Calculated properties

1. LiTlCl4 [C2/m]: r2SCAN+D3(BJ) lattice parameter a 13.21 Å, b 3.855 Å, unit-cell edge length c 6.358 Å
2. Hf4SiN3 [P6_3/mmc]: r2SCAN meta-GGA lattice parameter a 3.205 Å, unit-cell edge length c 23.70 Å